Formula & System & Method & Remark & Result \\
\hline
surface-hydroxylated (0001) α-Al2O3 (areal density of bridging OH = 15.3 nm⁻²) & Cl atom (bonded to Al; accepting an H bond from O; Cl-Al 2.19 Å; one of 3 alike) of intact adsorbed Al2Cl6, coverage 0.73 per nm² & HSE06 ΔSCF on r2SCAN+rVV10 geometries & not checked against measurements; partly dissociated, with a bond stretched by over 18% & Cl 2p3/2 core-level shift (CLS) from the line of Cl bound to Al in gas-phase Al2Cl6 -4.05 eV \\
α-quartz SiO2(0001) with 9.7 geminal silanols per nm² & Cl atom (bonded to Ta; Cl-Ta 2.26 Å) of intact adsorbed TaCl5, coverage 0.70 per nm² & PBEsol ΔSCF on r2SCAN+rVV10 geometries & not checked against measurements & core-level Cl 2p3/2 binding-energy shift relative to Cl bonded to Ta in gaseous TaCl5, a mean over 5 such atoms -0.74 eV \\
bare monoclinic HfO2(001) & Cl atom (in Cl4Ta; bonded to Ta; one of 2 alike) of reacted TaCl5 (split into Cl4Ta (on Hf and O) and Cl (on Hf)), coverage 0.95 per nm² & PBEsol ΔSCF on r2SCAN+rVV10 geometries & not checked against measurements; the surface is metastable, as it has a lower form; other products may be lower & core-level Cl 2p3/2 binding-energy shift relative to Cl bonded to Ta in gaseous TaCl5, a mean over 5 such atoms -1.97 eV \\
bare Pt(111) & Cl atom (bonded to 3 Pt of the surface; one of 2 alike) of the adsorbed product of the step WCl4* → WCl3* + Cl* (earlier: WCl5 dissociates at its bond to Cl), coverage 0.94 per nm² & PBEsol ΔSCF on r2SCAN+rVV10 geometries & not checked against measurements; the program warned about the relaxation's electronic state; the product may have lower forms & Cl 2p3/2 binding energy shift relative to Cl bonded to H in gas-phase HCl (work function of the adsorbate-free surface added) -3.10 eV \\
4H-SiC slab with a bare (11-20) face & Cl atom (bonded to Hf; Cl-Hf 2.32 Å) of intact adsorbed HfCl4, coverage 0.93 per nm² & PBEsol ΔSCF on r2SCAN+rVV10 geometries & not checked against measurements & Cl 2p3/2 core-level shift (CLS) from the line of Cl bound to Hf in gas-phase HfCl4 -1.38 eV \\
Ge(100)-2×1 surface saturated with H–Ge–Ge–OH dimers, all oriented the same way within a row & Cl atom (bonded to Hf; one of 4 alike) of intact adsorbed HfCl4, coverage 0.78 per nm² & HSE06 ΔSCF on r2SCAN+rVV10 geometries & not checked against measurements; at best metastable, as a reacted form is lower & Cl 2p3/2 core-level shift (CLS) from the line of Cl bound to Hf in gas-phase HfCl4 -3.10 eV \\
W(110), with half a layer of O in threefold hollows (2×1) & Cl atom (bonded to 3 W of the surface) of the adsorbed product of the step TiCl4 → TiCl3* + Cl*, coverage 0.88 per nm² & RPBE ΔSCF on r2SCAN+rVV10 geometries & not checked against measurements; the product may have lower forms & Cl 2p3/2 binding energy shift relative to Cl bonded to Ti in gas-phase TiCl4 (work function of the adsorbate-free surface added) -1.93 eV \\
β-Si3N4(10-10) (4.5 NH2/nm², 4.5 NH/nm²) & Cl atom (bonded to Si; one of 2 alike) of intact adsorbed SiH2Cl2, coverage 0.76 per nm² & HSE06 ΔSCF on r2SCAN+rVV10 geometries & not checked against measurements & Cl 2p3/2 core-level shift (CLS) from the line of Cl bound to Si in gas-phase SiH2Cl2 -4.29 eV \\
bare β-Ga2O3(010) & Cl atom (bonded to Hf; Cl-Hf 2.36 Å) of intact adsorbed HfCl4, coverage 0.73 per nm² & HSE06 ΔSCF on r2SCAN+rVV10 geometries & not checked against measurements; the surface is metastable, as it has a lower form; at best metastable, as a reacted form is lower; a bond of the surface opens & Cl 2p3/2 core-level shift (CLS) from the line of Cl bound to Hf in gas-phase HfCl4 -2.05 eV \\
clean monoclinic ZrO2(-111) surface & Cl atom (bonded to Si, and to Zr of the surface) of intact adsorbed SiH2Cl2, coverage 0.75 per nm² & PBEsol ΔSCF on r2SCAN+rVV10 geometries & not checked against measurements; at best metastable, as a reacted form is lower & Cl 2p3/2 core-level shift (CLS) from the line of Cl bound to Si in gas-phase SiH2Cl2 -2.03 eV \\
clean, distorted cubic TaN(100) surface & Cl atom (bonded to Ta) of intact adsorbed TaCl5, coverage 0.65 per nm² & r2SCAN ΔSCF on r2SCAN+rVV10 geometries & not checked against measurements; the thin slab distorts; the surface is metastable, as it has a lower form; the slab is probably too thin, so it may be 0.4 eV off; a charge-transfer final state, so the main line may lie higher & ΔEB(Cl 2p3/2) + Φ(adsorbate-free surface), relative to the average over 5 Cl bonded to Ta in gaseous TaCl5 -4.96 eV; final-state (screening) part of the Cl 2p3/2 shift (relative to Cl bonded to Ta in gaseous TaCl5, a mean over 5 such atoms, after adding the adsorbate-free surface's work function) -1.68 eV \\
bare MgO(100) & Cl atom (bonded to Ta, and to Mg of the surface; one of 4 alike) of intact adsorbed TaCl5, coverage 0.71 per nm² & HSE06 ΔSCF on r2SCAN+rVV10 geometries & not checked against measurements; a bond of the surface opens & core-level Cl 2p3/2 binding-energy shift relative to Cl bonded to Ta in gaseous TaCl5, a mean over 5 such atoms -2.40 eV \\
bare Cu(111) & Cl atom (bonded to 2 Al) of intact adsorbed Al2Cl6, coverage 1.14 per nm² & r2SCAN ΔSCF on r2SCAN+rVV10 geometries & not checked against measurements; partly dissociated, with a bond stretched by over 18%; at best metastable, as a reacted form is lower & XPS chemical shift of Cl 2p3/2 vs. Cl bonded to 2 Al in Al2Cl6(g) (adsorbate-free surface work function added) -2.58 eV; chlorine 2p3/2 chemical shift (initial-state part, relative to chlorine bonded to 2 Al in Al2Cl6 vapour, after adding the work function of the surface without adsorbates) -0.70 eV; final-state (FS) term of the Cl 2p3/2 CLS (ref. Cl bound to 2 Al in Al2Cl6 gas, adsorbate-free surface WF added) -1.88 eV \\
uncovered (111) face of iridium & Cl atom (bonded to Nb) of intact adsorbed NbCl5, coverage 0.98 per nm² & RPBE ΔSCF on r2SCAN+rVV10 geometries & not checked against measurements; a charge-transfer final state, so the main line may lie higher & ΔEB(Cl 2p3/2) + Φ(adsorbate-free surface), relative to the average over 5 Cl bonded to Nb in gaseous NbCl5 -2.63 eV \\
(0001) face of hexagonal-phase La2O3 after hydroxylation, with OH at an areal density of 10.0 nm⁻² & Cl atom (in Cl3Si; bonded to Si; one of 3 alike) of reacted SiCl4 (split into Cl3Si (on O) and Cl (on La)), coverage 0.83 per nm² & PBEsol ΔSCF on r2SCAN+rVV10 geometries & not checked against measurements; one of several forms of this termination; the surface is metastable, as it has a lower form; other products may be lower; a little less sure, as it converged slowly & Cl 2p3/2 core-level shift (CLS) from the line of Cl bound to Si in gas-phase SiCl4 -2.91 eV \\
uncovered (110) face of molybdenum & Cl atom (bonded to 3 Mo of the surface; one of 3 alike) of reacted SiMeCl3 (split into CH3Si (on Mo) and 3 × Cl (on Mo)), coverage 0.89 per nm² & PBEsol ΔSCF on r2SCAN+rVV10 geometries & not checked against measurements; other products may be lower & core-level Cl 2p3/2 binding-energy shift (relative to Cl bonded to Si in gaseous SiMeCl3, after adding the adsorbate-free surface's work function) -1.99 eV \\
clean rutile TiO2(110) surface & Cl atom (in Cl3Si; bonded to Si; Cl-Si 2.05 Å; one of 2 alike) of the adsorbed product of the step Si2Cl6 → SiCl3* + SiCl3* (SiCl3 = trichlorosilyl), coverage 0.87 per nm² & r2SCAN ΔSCF on r2SCAN+rVV10 geometries & not checked against measurements; the product may have lower forms & Cl 2p3/2 core-level shift (CLS) from the line of Cl bound to Si in gas-phase Si2Cl6 -2.06 eV; ΔBE_initial(Cl 2p3/2) vs. Cl bonded to Si in Si2Cl6(g) -0.68 eV; final-state contribution to the Cl 2p3/2 core-level shift relative to Cl bonded to Si in gas-phase Si2Cl6 -1.38 eV \\